DFT results

formula, symmetry, method, lowest zone-center optical phonon frequency (negative if imaginary) [cm⁻¹], "orientationally averaged electronic relative permittivity εr,∞", direction-averaged n(0)
GaGe₃C₃N, Pm, PBEsol, 144.5, 7.506, 2.740